DFT results

formula  symmetry  case  method  remark  result
AlB4NAs4  R3m, rhombohedral  under 5 GPa pressure  GFN1-xTB (tight binding)  -  near-Fermi-level density of states (DOS, window half-width ≈ 0.2 eV) 0.117 states/eV per atom
Y3Ru2Sn  P4/mmm, tetragonal  -  WC  -  near-Fermi-level density of states (DOS, window half-width ≈ 0.2 eV) 0.447 states/eV per atom
Ta4Pt5Pd  P4/mmm, tetragonal  -  GGA-PBEsol  -  near-Fermi-level density of states (DOS, window half-width ≈ 0.2 eV) 0.626 states/eV per atom
Mo5Ir3Ni2  Cm, monoclinic  under 10 GPa pressure  HSE12s  -  near-Fermi-level density of states (DOS, window half-width ≈ 0.2 eV) 0.622 states/eV per atom
FeCu3  I4/mmm, tetragonal  -  HSE03  -  near-Fermi-level density of states (DOS, window half-width ≈ 0.2 eV) 0.206 states/eV per atom; electron spin polarization in an energy window around EF 17.90 %; maximum site-projected spin moment 3.474 μB
Zn5SSe3Te  R3m  -  r²SCAN  -  near-Fermi-level density of states (DOS, window half-width ≈ 0.2 eV) 0.148 states/eV per atom
PtMoSe4  C2/m, monoclinic  -  SCAN  -  near-Fermi-level density of states (DOS, window half-width ≈ 0.2 eV) 0.509 states/eV per atom
Mg4Pt3Al  P4/mmm, tetragonal  lattice fixed to that of Mg4Pt3In  r²SCAN  -  near-Fermi-level density of states (DOS, window half-width ≈ 0.2 eV) 0.308 states/eV per atom
AsTe2  R-3m, rhombohedral  lattice fixed to that of AsSe2  rVV10  -  near-Fermi-level density of states (DOS, window half-width ≈ 0.2 eV) 0.559 states/eV per atom
SrNiCuSi  R3m, rhombohedral  -  rSCAN  -  near-Fermi-level density of states (DOS, window half-width ≈ 0.2 eV) 0.429 states/eV per atom; mean magnitude of the group velocity on the Fermi surface 5.810 10⁵ m/s
CdSnS  P3m1, trigonal  (0001) in-plane biaxial strain of +1.2%  PBEsol+D3(BJ)  -  near-Fermi-level density of states (DOS, window half-width ≈ 0.2 eV) 0.324 states/eV per atom; mean magnitude of the group velocity on the Fermi surface 6.965 10⁵ m/s
Fe5Si  P4/mmm, tetragonal  -  r2SCAN+rVV10  -  near-Fermi-level density of states (DOS, window half-width ≈ 0.2 eV) 0.481 states/eV per atom; electron spin polarization in an energy window around EF -29.50 %; maximum site-projected spin moment 2.799 μB
Hf2ZrSe4Te2  Cm, monoclinic  under 6 GPa pressure  r2SCAN+D3(BJ)  -  near-Fermi-level density of states (DOS, window half-width ≈ 0.2 eV) 0.149 states/eV per atom
MoNi7  P-6m2, hexagonal  (0001) in-plane biaxial strain of +1%  GGA-PBEsol  -  near-Fermi-level density of states (DOS, window half-width ≈ 0.2 eV) 1.177 states/eV per atom; energy relative to the unstrained structure 2.865 meV atom⁻¹; average in-plane normal stress (+ tensile, − compressive) 4.293 GPa
CoNi2In3  P-3m1  -  HSEsol  -  near-Fermi-level density of states (DOS, window half-width ≈ 0.2 eV) 0.237 states/eV per atom; electron spin polarization in an energy window around EF -10.75 %; maximum site-projected spin moment 1.821 μB
LaCu3Sb2  P-3m1, trigonal  -  LAK  -  near-Fermi-level density of states (DOS, window half-width ≈ 0.2 eV) 0.097 states/eV per atom
GdAu2Li  Fm-3m  -  r2SCAN+SOC  -  near-Fermi-level density of states (DOS, window half-width ≈ 0.2 eV) 0.560 states/eV per atom; maximum site-projected spin moment 6.858 μB; magnitude of the largest atomic orbital magnetic moment 0.008 μB
Heusler VNi2Al  -  -  PBEsol+SOC  -  near-Fermi-level density of states (DOS, window half-width ≈ 0.2 eV) 0.969 states/eV per atom
Zr2TiBi  Cmcm, orthorhombic  uniaxial strain ε = -2.25% along [001]  r2SCAN-L  -  near-Fermi-level density of states (DOS, window half-width ≈ 0.2 eV) 1.103 states/eV per atom
PtCoO2  R-3m, rhombohedral  [1-100], [0001] shear strain component = +2.25%  r²SCAN  -  near-Fermi-level density of states (DOS, window half-width ≈ 0.2 eV) 0.119 states/eV per atom; energy relative to the unstrained structure 1.390 meV atom⁻¹; shear stress component 1.938 GPa
In4N2AsSb  P-4m2, tetragonal  uniaxial strain ε = +0.5% along [100]  optB88-vdW  -  near-Fermi-level density of states (DOS, window half-width ≈ 0.2 eV) 0.251 states/eV per atom
Sc3FeSn  Pm-3m, cubic  -  GGA-PBEsol  -  near-Fermi-level density of states (DOS, window half-width ≈ 0.2 eV) 0.722 states/eV per atom
Co4Ni5In  P4/mmm, tetragonal  -  HSE06  doubtful: the cell isn't fully relaxed  near-Fermi-level density of states (DOS, window half-width ≈ 0.2 eV) 0.294 states/eV per atom; electron spin polarization in an energy window around EF -23.22 %; maximum site-projected spin moment 2.086 μB
1T-VS2  -  under 4.5 GPa pressure  vdW-DF-cx  -  near-Fermi-level density of states (DOS, window half-width ≈ 0.2 eV) 0.692 states/eV per atom; mean magnitude of the group velocity on the Fermi surface 3.372 10⁵ m/s